{"compound": "stannite Cu2CdGeS4", "system": "conduction-band electrons", "method": "HSE06+SOC", "Seebeck coefficient α for a doping density of 1e+18/cm³ at 600 K [uV/K]": -368, "Seebeck coefficient α for a doping density of 1e+19/cm³ at 600 K [uV/K]": -184, "Seebeck coefficient α for a doping density of 1e+20/cm³ at 600 K [uV/K]": -64}
{"compound": "monoclinic GaV3O9", "space_group": "C2/c", "system": "conduction-band electrons", "method": "HSE06+SOC", "Seebeck coefficient α for a doping density of 1e+18/cm³ at 600 K [uV/K]": -739, "Seebeck coefficient α for a doping density of 1e+19/cm³ at 600 K [uV/K]": -540, "Seebeck coefficient α for a doping density of 1e+20/cm³ at 600 K [uV/K]": -342, "Seebeck coefficient α for a doping density of 1e+21/cm³ at 600 K [uV/K]": -146}
{"compound": "tetragonal Na2CaP4O12", "space_group": "P4/nbm", "system": "conduction-band electrons", "method": "r2SCAN+SOC", "Seebeck coefficient α for a doping density of 1e+18/cm³ at 600 K [uV/K]": -498, "Seebeck coefficient α for a doping density of 1e+19/cm³ at 600 K [uV/K]": -302, "Seebeck coefficient α for a doping density of 1e+20/cm³ at 600 K [uV/K]": -128}
{"compound": "triclinic C16H8Cl2Cu2N4O2", "space_group": "P-1", "system": "conduction-band electrons", "method": "HSE06+SOC", "remark": "The electrons are so heavy that they may hop rather than move in bands, which the calculation assumes", "Seebeck coefficient α for a doping density of 1e+18/cm³ at 600 K [uV/K]": -343, "Seebeck coefficient α for a doping density of 1e+19/cm³ at 600 K [uV/K]": -504, "Seebeck coefficient α for a doping density of 1e+20/cm³ at 600 K [uV/K]": -311, "Seebeck coefficient α for a doping density of 1e+21/cm³ at 600 K [uV/K]": -103}
{"compound": "C4H18Cl6Hg3N2O2S2", "space_group": "P-1", "system": "holes", "method": "HSE06+SOC", "remark": "The holes are so heavy that they may hop rather than move in bands, which the calculation assumes", "Seebeck coefficient α for a doping density of 1e+18/cm³ at 600 K [uV/K]": 755, "Seebeck coefficient α for a doping density of 1e+19/cm³ at 600 K [uV/K]": 557, "Seebeck coefficient α for a doping density of 1e+20/cm³ at 600 K [uV/K]": 358, "Seebeck coefficient α for a doping density of 1e+21/cm³ at 600 K [uV/K]": 158}
{"compound": "trigonal Sr5Nb4O15", "space_group": "P-3m1", "system": "mobile holes (h⁺)", "method": "HSE06+SOC", "Seebeck coefficient α for a doping density of 1e+18/cm³ at 600 K [uV/K]": 743, "Seebeck coefficient α for a doping density of 1e+19/cm³ at 600 K [uV/K]": 545, "Seebeck coefficient α for a doping density of 1e+20/cm³ at 600 K [uV/K]": 352, "Seebeck coefficient α for a doping density of 1e+21/cm³ at 600 K [uV/K]": 183}
{"compound": "wurtz-stannite Li2CdGeO4", "system": "conduction-band electrons", "method": "HSE06+SOC", "Seebeck coefficient α for a doping density of 1e+18/cm³ at 600 K [uV/K]": -458, "Seebeck coefficient α for a doping density of 1e+19/cm³ at 600 K [uV/K]": -264, "Seebeck coefficient α for a doping density of 1e+20/cm³ at 600 K [uV/K]": -100}
{"compound": "monoclinic ScTaO4", "space_group": "P21/c", "system": "conduction-band electrons", "method": "r2SCAN+SOC", "Seebeck coefficient α for a doping density of 1e+18/cm³ at 600 K [uV/K]": -616, "Seebeck coefficient α for a doping density of 1e+19/cm³ at 600 K [uV/K]": -418, "Seebeck coefficient α for a doping density of 1e+20/cm³ at 600 K [uV/K]": -228, "Seebeck coefficient α for a doping density of 1e+21/cm³ at 600 K [uV/K]": -65}